Simulation summary

According to r2SCAN meta-GGA, orthorhombic lanthanum nickel silicide La3Ni2Si3 (010) [Cmcm] (NSP calculation) has a surface formation energy of 0.9 J/m^2.
According to r2SCAN meta-GGA, triclinic ScTi8Nb8Sb7O48 (10-1) [P1] has a surface formation energy of 0.9 J/m^2.
According to r²SCAN+rVV10, triclinic mercury indium molybdenum selenide Hg7In32MoSe24 (-121) [P1] has a surface formation energy of 0.5 J/m^2.
According to RPBE, hexagonal Sm-Mn-Sn compound SmMn6Sn6 (11-20) [P6/mmm] has a surface formation energy of 0.9 J/m^2.
At the r²SCAN+U+rVV10 level, the (001) surface of MgNi2O4 [I41/amd] (remark: may be polar) shows a surface formation energy of 1.4 J/m^2.
At the r2SCAN meta-GGA level, tetragonal lanthanum magnesium silicide La2MgSi2 (310) [P4/mbm] shows a surface formation energy of 1.1 J/m^2.
At the r2SCAN meta-GGA level, the (110) surface of Cr5B3 [I4/mcm] (no spin) shows a surface formation energy of 3.9 J/m^2.
According to r2SCAN meta-GGA, triclinic Co-Ir compound Co13Ir2 (212) [P-1] has a surface formation energy of 2.3 J/m^2.
According to r2SCAN meta-GGA, the (111) surface of Li2AuGe [F-43m] has a surface formation energy of 0.6 J/m^2.
According to r2SCAN meta-GGA, the (100) surface of Nb5In [C2/m] has a surface formation energy of 2.2 J/m^2.
According to r²SCAN+rVV10, orthorhombic CdSiN2 (210) [Pna21] has a surface formation energy of 2.0 J/m^2.
According to r2SCAN meta-GGA, tetragonal W-Ru compound WRu2 (116) [I41/amd] has a surface formation energy of 2.7 J/m^2.
According to r2SCAN meta-GGA, orthorhombic yttrium vanadium oxide YVO3 (121) [Pnma] has a surface formation energy of 1.5 J/m^2.
According to r²SCAN+rVV10, cubic gadolinium indium oxide Gd3InO (221) [Pm-3m] has a surface formation energy of 1.4 J/m^2.
According to r²SCAN+rVV10, orthorhombic Ag8Sn3VTe4S8 (010) [Fmm2] has a surface formation energy of 0.4 J/m^2.
At the r²SCAN+U level, orthorhombic V3BO6 (211) [Pnma] shows a surface formation energy of 1.5 J/m^2.
According to r²SCAN+rVV10, orthorhombic In-Sn-Bi compound InSnBi (301) [Pnma] has a surface formation energy of 0.5 J/m^2.
According to r2SCAN meta-GGA, rhombohedral Zn3AlAsS3 (11-23) [R3m] (remark: may be polar) has a surface formation energy of 0.8 J/m^2.
According to r²SCAN+rVV10, triclinic MnGa3(NO2)4(NO3)16 (011) [P1] has a surface formation energy of 0.2 J/m^2.
According to r2SCAN meta-GGA, orthorhombic La-Pt-Zn compound La3Pt4Zn7 (011) [Immm] has a surface formation energy of 1.1 J/m^2.
According to r2SCAN meta-GGA, hexagonal scandium aluminum boride Sc2AlB6 (0001) [P6/mmm] has a surface formation energy of 1.8 J/m^2.
At the r²SCAN+rVV10 level, orthorhombic Sc-Pd-Au compound ScPd2Au (102) [Pmmn] shows a surface formation energy of 1.7 J/m^2.
According to r2SCAN meta-GGA, the (101) surface of Fe5Ge [C2/m] has a surface formation energy of 2.2 J/m^2.
At the r2SCAN meta-GGA level, tetragonal Li-Cu-In compound LiCuIn4 (312) [I422] shows a surface formation energy of 0.5 J/m^2.